Computed values

Hf2ScMnO5N (space group P31m)
functional: r2SCAN+U
remark: the magnetic order is undecided
maximum local magnetic moment: 4.01 Bohr magnetons
saturation magnetization: 0.14 T
unsigned degree of spin polarisation at EF: 53 %
energy advantage of parallel spin alignment over the best alternative arrangement: -21 meV per magnetic atom

La2Ba3Sb4 (space group R3)
functional: r²SCAN
D_calc: 5.55 g/cc
energy above the lowest-energy combination of other phases: 102 meV/atom
atomization energy per atom: 4.01 eV/atom

Nb2SeO6 (space group C2/c)
functional: r2SCAN+rVV10
computed energy band gap: 0.98 eV

Pd3Ca2Ge (space group R-3m)
functional: the RPA on formation and cohesion (on r2SCAN's orbitals)
energy of formation from the elements within the RPA: -0.77 eV/atom
atomisation energy per atom within the random phase approximation (RPA): 3.72 eV/atom

VAu2Sb (space group C2/m)
functional: r2SCAN+rVV10
D_calc: 11.64 g/cc
energy above the lowest-energy combination of other phases: 323 meV/atom
atomization energy per atom: 3.66 eV/atom
Fermi-level density of states: 0.29 per eV per atom

FeSiO3 (ferrous metasilicate) (space group P2_1/c)
functional: r2SCAN+rVV10
D_calc: 4.07 g/cc
atomization energy per atom: 6.01 eV/atom
measured: density = 4.005 g/cm³ (clinoferrosilite, 298 K, X-ray diffraction)

Sn2In2BaSb2 (space group R-3m)
functional: r2SCAN+rVV10
D_calc: 5.71 g/cc
energy above the lowest-energy combination of other phases: -1 meV/atom
atomization energy per atom: 3.31 eV/atom
Fermi-level density of states: 0.00 per eV per atom

Be2VMg (space group P3m1)
functional: r²SCAN
D_calc: 2.96 g/cc
energy above the lowest-energy combination of other phases: 196 meV/atom
atomization energy per atom: 3.48 eV/atom
Fermi-level density of states: 0.44 per eV per atom

Ti3InBi (space group P4/nmm)
functional: r2SCAN+rVV10
E_f: -0.21 eV/atom

Cu2SiO4 (space group I4_1/a)
functional: r²SCAN
V/N: 11.1 Å³ per atom

CdBi2O2F4 (space group I4mm)
functional: r2SCAN+rVV10
E_f: -2.11 eV/atom

Ir2B (space group Pmmn), no spin
functional: r2SCAN+rVV10
V/N: 11.8 Å³ per atom